1. YbReN3 in C2/c: r²SCAN shifted to the HSE06 gap theoretical E_onset − E_g 0.03 eV, lowest photon energy with direct absorption coefficient α_dir ≥ 10 μm⁻¹ 0.88 eV, absorption coefficient at 589 nm from direct transitions 30 per μm, ideal solar cell efficiency for a 0.5 μm thick absorber with direct absorption only 24.5 %
2. AsPS3 in Ima2: r²SCAN+rVV10 shifted to the HSE06 gap theoretical E_onset − E_g 0.06 eV, lowest photon energy with direct absorption coefficient α_dir ≥ 10 μm⁻¹ 3.14 eV, absorption coefficient at 589 nm from direct transitions 0.00 per μm, ideal solar cell efficiency for a 0.5 μm thick absorber with direct absorption only 12.6 %